Computed values

Calculations on a surface Ta atom (bonded to 5 N, and to N of the adsorbate; 0.5 Å below the adsorbate-free surface's top heavy atom) beside reacted SiMe3(NHSiMe3) (split into C3H10NSi (on Ta) and C3H9Si (on Ta)) on distorted cubic TaN(100) without adsorbates (adsorbed at an areal density of 0.65/nm²) with RPBE ΔSCF on r2SCAN+rVV10 geometries (remark: its lab check passed, but had no case like this; the thin slab distorts; the surface is metastable, as it has a lower form; the slab is probably too thin, so it may be 0.4 eV off; its calibration, in a metal, may not carry over; other products may be lower) yield a Ta 4f7/2 core-level binding energy (CLBE, Fermi-level reference, aligned to one measured peak) of 23.93 eV.